Calculations on tetragonal Be2SnSiAs4 (I-4) with r2SCAN+SOC (remark: The undoped crystal's own electrons and holes change the coefficient by 10 μV/K or more up to 10¹⁸ per cm³ at 900 K, and the second set's often at heavier doping and lower temperature too. Those values hang on the gap, and on giving electrons and holes the same relaxation time. r2SCAN usually makes a gap too narrow. HSE06 gives these bands a gap of 1.20 eV) yield a undoped conductivity over relaxation time (600 K) of 0.00065 ×10¹⁸ per Ω m s and a undoped conductivity over relaxation time (900 K) of 0.022 ×10¹⁸ per Ω m s. Calculations on cubic VFeRuAl (F-43m) with r2SCAN+SOC (remark: The undoped crystal's own electrons and holes change the coefficient by 10 μV/K or more up to 10²⁰ per cm³ at 300 K, up to 10²¹ at 600 K and up to 10²¹ at 900 K, and the second set's often at heavier doping and lower temperature too. Those values, of which some even have their sign reversed, hang on the overlap, and on giving electrons and holes the same relaxation time. HSE06 gives these bands a gap of 0.71 eV) yield a undoped conductivity over relaxation time (300 K) of 17 ×10¹⁸ per Ω m s, a undoped conductivity over relaxation time (600 K) of 21 ×10¹⁸ per Ω m s and a undoped conductivity over relaxation time (900 K) of 27 ×10¹⁸ per Ω m s. With r2SCAN+SOC, we obtain for monoclinic LaS2 (remark: The undoped crystal's own electrons and holes change the coefficient by 10 μV/K or more up to 10¹⁸ per cm³ at 900 K, and the second set's often at heavier doping and lower temperature too. Those values hang on the gap, and on giving electrons and holes the same relaxation time. r2SCAN usually makes a gap too narrow. HSE06 gives these bands a gap of 1.33 eV) a undoped conductivity over relaxation time (best conducting, 600 K) of 0.0012 ×10¹⁸ per Ω m s, a undoped conductivity over relaxation time (best conducting, 900 K) of 0.043 ×10¹⁸ per Ω m s, a undoped conductivity over relaxation time (second, 600 K) of 0.00093 ×10¹⁸ per Ω m s, a undoped conductivity over relaxation time (second, 900 K) of 0.034 ×10¹⁸ per Ω m s, a undoped conductivity over relaxation time (third, 600 K) of 0.00035 ×10¹⁸ per Ω m s and a undoped conductivity over relaxation time (third, 900 K) of 0.012 ×10¹⁸ per Ω m s. Calculations on hexagonal LaAuSb (P6_3/mmc) with r2SCAN+SOC (remark: The undoped crystal's own electrons and holes change the coefficient by 10 μV/K or more up to 10²⁰ per cm³ at 300 K, up to 10²⁰ at 600 K and up to 10²⁰ at 900 K, and the second set's often at heavier doping and lower temperature too. Those values hang on the overlap, and on giving electrons and holes the same relaxation time. r2SCAN can close a real gap. HSE06 gives these bands no gap) yield a undoped conductivity over relaxation time (a, 300 K) of 12 ×10¹⁸ per Ω m s, a undoped conductivity over relaxation time (a, 600 K) of 15 ×10¹⁸ per Ω m s, a undoped conductivity over relaxation time (a, 900 K) of 18 ×10¹⁸ per Ω m s, a undoped conductivity over relaxation time (c, 300 K) of 5.2 ×10¹⁸ per Ω m s, a undoped conductivity over relaxation time (c, 600 K) of 7.8 ×10¹⁸ per Ω m s and a undoped conductivity over relaxation time (c, 900 K) of 10 ×10¹⁸ per Ω m s. Calculations on trigonal TbH3 with r2SCAN+SOC (remark: The undoped crystal's own electrons and holes change the coefficient by 10 μV/K or more up to 10¹⁹ per cm³ at 300 K, up to 10¹⁹ at 600 K and up to 10²⁰ at 900 K, and the second set's often at heavier doping and lower temperature too. Those values hang on the gap, and on giving electrons and holes the same relaxation time. r2SCAN can close a real gap. In the DFT code and without spin-orbit coupling, HSE06 gives these bands a gap of 0.27 eV) yield a undoped conductivity over relaxation time (300 K) of 0.66 ×10¹⁸ per Ω m s, a undoped conductivity over relaxation time (600 K) of 1.9 ×10¹⁸ per Ω m s and a undoped conductivity over relaxation time (900 K) of 3.4 ×10¹⁸ per Ω m s. With r2SCAN+SOC, we obtain for Ba2Mg2P3 (C2/m) (remark: The undoped crystal's own electrons and holes change the coefficient by 10 μV/K or more up to 10¹⁸ per cm³ at 600 K and up to 10¹⁹ at 900 K, and the second set's often at heavier doping and lower temperature too. Those values, of which some even have their sign reversed, hang on the gap, and on giving electrons and holes the same relaxation time. r2SCAN usually makes a gap too narrow. HSE06 gives these bands a gap of 0.94 eV) a undoped conductivity over relaxation time (300 K) of 3.5e-05 ×10¹⁸ per Ω m s, a undoped conductivity over relaxation time (600 K) of 0.026 ×10¹⁸ per Ω m s and a undoped conductivity over relaxation time (900 K) of 0.27 ×10¹⁸ per Ω m s. With r2SCAN+SOC, we obtain for orthorhombic CuGeON (Pmc2_1) (remark: The undoped crystal's own electrons and holes change the coefficient by 10 μV/K or more up to 10¹⁸ per cm³ at 900 K, and the second set's often at heavier doping and lower temperature too. Those values hang on the gap, and on giving electrons and holes the same relaxation time. r2SCAN usually makes a gap too narrow. HSE06 gives these bands a gap of 2.30 eV) a undoped conductivity over relaxation time (a, 600 K) of 7e-05 ×10¹⁸ per Ω m s, a undoped conductivity over relaxation time (a, 900 K) of 0.0052 ×10¹⁸ per Ω m s, a undoped conductivity over relaxation time (b, 600 K) of 4.1e-05 ×10¹⁸ per Ω m s, a undoped conductivity over relaxation time (b, 900 K) of 0.0031 ×10¹⁸ per Ω m s, a undoped conductivity over relaxation time (c, 600 K) of 9.4e-05 ×10¹⁸ per Ω m s and a undoped conductivity over relaxation time (c, 900 K) of 0.0072 ×10¹⁸ per Ω m s. Calculations on AgBSe2 (P-1) with r2SCAN+SOC (remark: The undoped crystal's own electrons and holes change the coefficient by 10 μV/K or more up to 10¹⁸ per cm³ at 900 K, and the second set's often at heavier doping and lower temperature too. Those values hang on the gap, and on giving electrons and holes the same relaxation time. r2SCAN usually makes a gap too narrow. HSE06 gives these bands a gap of 1.67 eV) yield a undoped conductivity over relaxation time (600 K) of 9.8e-05 ×10¹⁸ per Ω m s and a undoped conductivity over relaxation time (900 K) of 0.0071 ×10¹⁸ per Ω m s. With HSE06+SOC, we obtain for orthorhombic CaPtP (Pmc2_1) a undoped conductivity over relaxation time (a, 300 K) of 2.0 ×10¹⁸ per Ω m s, a undoped conductivity over relaxation time (a, 600 K) of 4.6 ×10¹⁸ per Ω m s, a undoped conductivity over relaxation time (a, 900 K) of 8.1 ×10¹⁸ per Ω m s, a undoped conductivity over relaxation time (b, 300 K) of 2.0 ×10¹⁸ per Ω m s, a undoped conductivity over relaxation time (b, 600 K) of 4.4 ×10¹⁸ per Ω m s and a undoped conductivity over relaxation time (b, 900 K) of 6.7 ×10¹⁸ per Ω m s. With r2SCAN+SOC, we obtain for monoclinic CuAs3O8 (C2/m) (remark: The undoped crystal's own electrons and holes change the coefficient by 10 μV/K or more up to 10²⁰ per cm³ at 300 K, up to 10²¹ at 600 K and up to 10²¹ at 900 K, and the second set's often at heavier doping and lower temperature too. Those values, of which some even have their sign reversed, hang on the gap, and on giving electrons and holes the same relaxation time. r2SCAN usually makes a gap too narrow. HSE06 gives these bands a gap of 0.96 eV; The holes are so heavy that they may hop rather than move in bands, which the calculation assumes) a undoped conductivity over relaxation time (best conducting, 300 K) of 1.0 ×10¹⁸ per Ω m s, a undoped conductivity over relaxation time (best conducting, 600 K) of 7.0 ×10¹⁸ per Ω m s, a undoped conductivity over relaxation time (best conducting, 900 K) of 16 ×10¹⁸ per Ω m s, a undoped conductivity over relaxation time (second, 300 K) of 0.67 ×10¹⁸ per Ω m s, a undoped conductivity over relaxation time (second, 600 K) of 4.2 ×10¹⁸ per Ω m s and a undoped conductivity over relaxation time (second, 900 K) of 8.7 ×10¹⁸ per Ω m s. Calculations on Rb2Sn2O3 (R-3m) with HSE06+SOC yield a undoped conductivity over relaxation time (900 K) of 0.00010 ×10¹⁸ per Ω m s. Calculations on stannite Cu2CdSnTe4 with r2SCAN+SOC (remark: The undoped crystal's own electrons and holes change the coefficient by 10 μV/K or more up to 10¹⁹ per cm³ at 300 K, up to 10²⁰ at 600 K and up to 10²⁰ at 900 K, and the second set's often at heavier doping and lower temperature too. Those values, of which some even have their sign reversed, hang on the gap, and on giving electrons and holes the same relaxation time. r2SCAN usually makes a gap too narrow. HSE06 gives these bands a gap of 0.51 eV) yield a undoped conductivity over relaxation time (300 K) of 0.49 ×10¹⁸ per Ω m s, a undoped conductivity over relaxation time (600 K) of 2.1 ×10¹⁸ per Ω m s and a undoped conductivity over relaxation time (900 K) of 4.5 ×10¹⁸ per Ω m s.